Calculated properties

At the BEEF-vdW level, the (010) face of Mo5 Nb1 (space group C2/m) (8.9 Å film) (remark: doubtful) shows an electronic DOS in a window of about ±0.2 eV centered on the Fermi energy of 0.812 states/eV per atom.
According to HISS, a (10-10)-oriented film of Ga2 V1 Zr6 (about 13 Å thick (on the ordered crystal's own axes)) has an electronic DOS in a window of about ±0.2 eV centered on the Fermi energy of 0.736 states/eV per atom.
According to HISS, the (110) face of Ca1 La2 Pd1 Pt2 Sn3 (space group Amm2) (7.9 Å film) (remark: doubtful) has an electronic DOS in a window of about ±0.2 eV centered on the Fermi energy of 0.425 states/eV per atom.
At the MS-PBEl level, Fe1 Pt4 (space group R-3m) shows an electronic DOS in a window of about ±0.2 eV centered on the Fermi energy of 1.023 states/eV per atom, a spin polarisation of the electronic states near the Fermi level of -2.88 % and a largest single-site spin moment (m_max) of 3.154 μ_B.
According to SCAN+rVV10, TiIrZn2 (space group P21/m) has an electronic DOS in a window of about ±0.2 eV centered on the Fermi energy of 0.359 states/eV per atom.
At the r²SCAN level, the (110) face of Ni2 Pt1 Rh1 (space group P4mm) (3.8 Å film) shows an electronic DOS in a window of about ±0.2 eV centered on the Fermi energy of 0.976 states/eV per atom, a spin polarisation of the electronic states near the Fermi level of -55.21 % and a largest single-site spin moment (m_max) of 1.160 μ_B.
According to MVS, a (001)-oriented film of Mg2 Sc2 Zr1 (about 11 Å thick (on the ordered crystal's own axes), with Ag for the outermost Mg) has an electronic DOS in a window of about ±0.2 eV centered on the Fermi energy of 0.837 states/eV per atom.
At the r2SCAN+rVV10 level, the (110) surface of WO2 (space group Fm-3m) (8.6 Å film) shows an electronic DOS in a window of about ±0.2 eV centered on the Fermi energy of 0.913 states/eV per atom.
According to r²SCAN, the (10-10) surface of RhPd2In6 (space group P-3m1) (7.8 Å film) (remark: doubtful) has an electronic DOS in a window of about ±0.2 eV centered on the Fermi energy of 0.460 states/eV per atom.
At the r²SCAN level, the (001) face of As1 Ru6 Ti5 (space group Immm) (6.4 Å film) shows an electronic DOS in a window of about ±0.2 eV centered on the Fermi energy of 0.718 states/eV per atom.
At the mBEEF level, the (111) face of Co3 Ni1 (space group Pm-3m) (4.0 Å film) shows an electronic DOS in a window of about ±0.2 eV centered on the Fermi energy of 0.881 states/eV per atom, a spin polarisation of the electronic states near the Fermi level of -65.35 % and a largest single-site spin moment (m_max) of 1.956 μ_B.
According to r²SCAN, V3Mo (space group Fm-3m) has an electronic DOS in a window of about ±0.2 eV centered on the Fermi energy of 1.400 states/eV per atom and a ⟨vF⟩ of 4.247 10⁵ m/s.
According to r²SCAN, the (110) face of Al4 Pd5 Ta1 (space group P4/mmm) (6.3 Å film) has an electronic DOS in a window of about ±0.2 eV centered on the Fermi energy of 0.382 states/eV per atom.
According to MS0, the (101) face of Au1 V8 (space group I4/mmm) (11.6 Å film) has an electronic DOS in a window of about ±0.2 eV centered on the Fermi energy of 1.164 states/eV per atom.
At the HSE level, the (0001) face of Ga1 Mg2 (space group P6_3/mmc) (14.4 Å film) shows an electronic DOS in a window of about ±0.2 eV centered on the Fermi energy of 0.362 states/eV per atom.
At the HISS level, the (100) face of In5 Sr1 (space group Cmmm) (7.0 Å film) (remark: doubtful) shows an electronic DOS in a window of about ±0.2 eV centered on the Fermi energy of 0.383 states/eV per atom.
According to r2SCAN+rVV10, the (100) surface of SrNiGe3 (space group I4mm) (4.3 Å film) has an electronic DOS in a window of about ±0.2 eV centered on the Fermi energy of 0.627 states/eV per atom.
At the DFT-LDA level, a (010)-oriented film of Al4 Co1 Ti1 (about 10 Å thick (on the ordered crystal's own axes), with Pt for the outermost Al) shows an electronic DOS in a window of about ±0.2 eV centered on the Fermi energy of 0.744 states/eV per atom.
According to r²SCAN, the (11-20) surface of Sc3HfC2S2 (space group P3m1) (8.5 Å film) has an electronic DOS in a window of about ±0.2 eV centered on the Fermi energy of 0.251 states/eV per atom.
At the HSE level, the (110) face of Ca2 In2 N1 Sr2 (space group I4_1/amd) (3.6 Å film) shows an electronic DOS in a window of about ±0.2 eV centered on the Fermi energy of 0.715 states/eV per atom.
At the GGA-PBEsol level, the (101) face of Ir1 Pt1 Sn4 (space group P4/mmm) (3.7 Å film) (remark: doubtful) shows an electronic DOS in a window of about ±0.2 eV centered on the Fermi energy of 0.670 states/eV per atom.
According to HSE06+D3(BJ), a sheet of NbMoS3Se (space group Pm) (4 layers) has an electronic DOS in a window of about ±0.2 eV centered on the Fermi energy of 0.340 states/eV per atom.
According to r²SCAN, a (100) film of WB (about 10 Å thick, with Fe for the outermost W) has an electronic DOS in a window of about ±0.2 eV centered on the Fermi energy of 0.374 states/eV per atom, a spin polarisation of the electronic states near the Fermi level of -18.42 % and a largest single-site spin moment (m_max) of 2.501 μ_B.
At the GGA-PBEsol level, the (100) face of Ru1 V7 (space group I4/mmm) (10.5 Å film) shows an electronic DOS in a window of about ±0.2 eV centered on the Fermi energy of 1.114 states/eV per atom.